First-principles data

Compound  Case  Functional  Remark  Result
reaction Ge(GeH$_3$)(OH)$_2$-GeH$_3$ + OH⁻ (Ge-Ge cleavage, aqueous, Ge cluster model)  associative attack at 1 molar etchant, with 3 more water molecules included explicitly  r2SCAN-D4/SMD//B3LYP-D4  this method missed its lab check  G(product complex) − G(separated reactants) at 25 °C -3.1 kJ mol⁻¹
wurtzite GaN co-doped with Mg (33.3% of cation sites) and Nb (16.7% of cation sites)  no applied stress, one SQS realization with cell contents Ga$_{24}$Mg$_{16}$Nb$_8$N$_{48}$  HSE  this method missed its lab check  calculated bandgap (counting any defect levels) 2.46 eV
clean (010) facet of β-Ga$_2$O$_3$  reaction GaCl3(CO)* + CO(g) → GaCl3(CO)2* at a top Ga atom (originally bonded to 3 O), lateral cell area of 1.37 nm²  rev-vdW-DF2//r2SCAN+rVV10  not checked against measurements; a state may be metastable; the surface is metastable, as it has a lower form  ΔE$_{uptake}$ of the ligand -0.41 eV
a-Si$_3$N$_4$ (4.3 NH$_2$/nm², 4.3 NH/nm²) after the reaction N-H* + WCl$_5$ → N-WCl$_4$* + HCl  reaction WCl4* + H2 → WHCl3* + HCl, lateral cell area: 1.16 nm²  r2SCAN+rVV10  its edge-sharing tetrahedra may be unusually reactive; one patch of a glass that a learned potential made; the slab has a lower form  newly formed W-H bond length in the product 1.71 Å
N_O with added H near the a-Al$_2$O$_3$/a-InGaZnO$_4$ interface  a-InGaZnO$_4$ side of interface 1, d = 2.5 Å  HISS  one site in one model; a nearby site is lower; a lower state of another sort isn't counted; includes a wider rearrangement of the stack; the passivant doesn't stay bonded at the defect; its depth differs with its charge; not checked against measurements  energy released on binding a free H atom, with the defect in charge state +2 both before and after 3.34 eV
gas-phase reaction Al(N(CH3)2)2(MeCp) → Al(cyclo[C(CH2)CHCHCHCH])(N(CH3)2) + HN(CH3)2  -  optB88-vdW//PBE0-D3(BJ)  the same calculation in ωB97M-V missed its lab check on main-group barriers; the saddle lies below the separated products  activation enthalpy at 298 K (one step) 125.8 kJ mol⁻¹
single Al atom on free-standing ML 1T-SnS$_2$ with a top-bottom S vacancy pair at the shortest possible separation  -  RPBE on r2SCAN+rVV10 geometries  not checked against measurements; a trap on the path costs more to leave  out-of-plane migration barrier through the layer from the landing site 1.48 eV
reaction MoF$_2$(NH$_2$)(g) → MoF$_2$(g) + NH$_2$(g)  -  CCSD(T)//ωB97X-D3(BJ)  not checked against measurements  bond dissociation energy (BDE) at 0 K 3.77 eV
amorphous InGaZnO_x (In/Ga/Zn molar ratio 2/1/2)  In atom (with a share of the trapped electrons; neighbours O at 2.08, 2.35, 2.35 and 2.48 Å; nearest metal In at 2.87 Å; 2.06 Å from the defect) at an O vacancy holding one H (charge -1; as H on metal; the missing O was bonded to 3 In; nearest metals In at 2.1 Å, In at 2.1 Å, In at 2.2 Å, Ga at 3.3 Å and In at 3.3 Å)  HSE06 ΔSCF on r2SCAN geometries  not checked against measurements; a learned potential made the glass; metals trap two of the electrons, and in HSE06 such forms are almost never as stable as charge +1; without the cell's charged background, about 0.2 eV higher per unit of positive charge  In 3d BE shift vs. mean In BE of the defect-free film -0.10 eV
Cl-atom loss on electron ionization of gaseous SbHCl$_2$ (products: SbHCl⁺ + Cl + 2 e⁻)  -  CCSD(T)//ωB97X-D3(BJ)  not checked against measurements  thermodynamic threshold energy at 0 K 11.69 eV
neutral Rh atom interacting with a neutral Os atom in vacuum  lowest-energy state found, with respect to the isolated atoms  scalar-relativistic ωB97M-V  not checked against measurements  interaction energy ΔE$_{int}$ at 0.4 Å 7714.9 eV; interaction energy ΔE$_{int}$ at 0.45 Å 5341.4 eV; interaction energy ΔE$_{int}$ at 0.5 Å 3780.0 eV; interaction energy ΔE$_{int}$ at 0.6 Å 2042.5 eV; interaction energy ΔE$_{int}$ at 0.7 Å 1169.8 eV; interaction energy ΔE$_{int}$ at 0.8 Å 679.6 eV
cleavage of the Si–O bond by aqueous HF$_2$⁻ in the Si(OH)$_2$F-OSi(OH)$_3$ cluster model of SiO$_2$  associative attack at 1 molar etchant, with 3 more water molecules included explicitly  B3LYP-D4/C-PCM  this method missed its lab check  free energy rise between the two structures that determine the ωB97M-V barrier (25 °C) 35.2 kJ mol⁻¹
a-Si$_2$N$_2$O  from 5 simulation cells, each containing 110 atoms  PBE0-D3(BJ) on r2SCAN+rVV10 geometries  a learned potential made the glass  calculated median electronic gap at k = 0 including band tails 5.47 eV
SiH$_2$(SiH$_3$)-Br + HF$_2$⁻ (Si-Br cleavage in water, cluster model of halogen-etched Si)  associative attack at 1 molar etchant, with 3 more water molecules included explicitly  DLPNO-CCSD(T)/CBS//B3LYP-D4 plus ωB97M-V/SMD solvation  this method missed its lab check; no saddle was found, so a constrained structure stands in for it; in ωB97M-V/SMD it lies below a neighboring minimum, so is no barrier from that side  free energy of the Si–F bond-forming transition state TS1 relative to the isolated reactants at 25 °C 27.0 kJ mol⁻¹
Ru(0001)-(2×2) with 0.25 ML of O in hcp sites  C atom (in C6H18N3Sn; bonded to 3 H and N; C-N 1.41 Å) of reacted Sn(NMe2)4 (split into C6H18N3Sn (on Ru) and C2H6N (on Ru)), θ = 0.99 nm⁻²  r2SCAN ΔSCF on r2SCAN+rVV10 geometries  its lab check passed, but had no case like this; other products may be lower  C 1s core-electron binding energy (CEBE) from E$_F$ on a scale anchored to one measured line 285.02 eV
gaseous Ir(C2H4)(CO)  name: carbonyl(ethylene)iridium  ωB97M-V//ωB97X-D3(BJ)  -  proportion of Ir 5d character in the vertically ionised molecular orbital 55 %; proportion of Ir 6s character in the vertically ionised molecular orbital 36 %; proportion of C 2p character in the vertically ionised molecular orbital 6 %; √⟨r²⟩ of the orbital emptied upon vertical ionization 1.5 Å